First-principles data

W self-diffusion along the coincidence interface of W(110) with Al-terminated α-Al2O3(0001) (matched at 11:4 surface cells, rotated by 7.1°, Al2O3 strained by 3% and -3.4%) was studied in RPBE (remark: the same calculation in r2SCAN missed its lab check; an idealized interface; the cell's two interfaces act on each other across the thin layer), where its E_f(V_W) equals 1.09 eV.
Within PBEsol, W self-diffusion along the Σ5 (001) twist grain boundary in bcc W (remark: the same calculation in r2SCAN missed its lab check) is found to have an E_f(V_W) of 1.87 eV and a self-interstitial formation energy in W of 1.91 eV.